Computed values

DFT (r2SCAN) run on Ba3In4O9 [R32] (remark: has imaginary modes) finished: electronic permittivity = 4.31, refractive index = 2.07, birefringence = 0.048, reflectance below the gap = 0.122, electronic polarisability = 30.9 Å³ per formula unit, highest polar longitudinal frequency = 678 cm-1
hybrid DFT (HSE06) run on tetragonal Ca3ZnO4 [P4/mmm, #123] finished: electronic permittivity = 3.68, refractive index = 1.92, birefringence = 0.008, reflectance below the gap = 0.099, electronic polarisability = 11.6 Å³ per formula unit
hybrid DFT (HSE06) run on AgInGeS4 [I-4] finished: electronic permittivity = 5.38, refractive index = 2.32, birefringence = 0.003, reflectance below the gap = 0.158, electronic polarisability = 24.0 Å³ per formula unit
DFT (r2SCAN) run on KC3O3 [Fddd] finished: electronic permittivity = 3.24, ionic permittivity = 2.67, refractive index = 1.80, birefringence = 0.576, reflectance below the gap = 0.082, electronic polarisability = 10.2 Å³ per formula unit
DFT (r2SCAN) run on tetragonal copper thiophosphate [I-42m, #121] finished: electronic permittivity = 9.10, ionic permittivity = 1.61, refractive index = 3.02, birefringence = 0.042, reflectance below the gap = 0.252, electronic polarisability = 23.9 Å³ per formula unit
DFT (r2SCAN) run on hexagonal Ba3Rh2WO9 [P6_3/mmc, #194] finished: electronic permittivity = 6.24, ionic permittivity = 13.6, refractive index = 2.50, birefringence = 0.177, reflectance below the gap = 0.183, electronic polarisability = 30.9 Å³ per formula unit
hybrid DFT (HSE06) run on AuInS2 [R-3m] finished: electronic permittivity = 6.40, refractive index = 2.53, birefringence = 0.352, reflectance below the gap = 0.188, electronic polarisability = 14.6 Å³ per formula unit
DFT (r2SCAN) run on orthorhombic Na2UTeO7 [Ama2, #40] finished: electronic permittivity = 3.73, ionic permittivity = 9.11, refractive index = 1.93, birefringence = 0.114, reflectance below the gap = 0.101, electronic polarisability = 16.8 Å³ per formula unit
r2SCAN+U and HSE06 run on monoclinic Ca2MgFeSi4O12 [C2, #5] finished: electronic permittivity = 2.89, ionic permittivity = 5.85, refractive index = 1.70, birefringence = 0.031, reflectance below the gap = 0.067, electronic polarisability = 20.6 Å³ per formula unit
DFT (r2SCAN) run on rhombohedral Bi6O8S [R-3, #148] finished: electronic permittivity = 6.22, ionic permittivity = 26.4, refractive index = 2.49, birefringence = 0.022, reflectance below the gap = 0.183, electronic polarisability = 42.5 Å³ per formula unit
hybrid DFT (HSE06) run on hexagonal BaSrNi2O6 [P-6m2, #187] finished: electronic permittivity = 5.27, refractive index = 2.30, birefringence = 0.748, reflectance below the gap = 0.155, electronic polarisability = 17.7 Å³ per formula unit
hybrid DFT (HSE06) run on Mg2WO5 [Cmcm] finished: electronic permittivity = 3.64, refractive index = 1.91, birefringence = 0.106, reflectance below the gap = 0.097, electronic polarisability = 10.7 Å³ per formula unit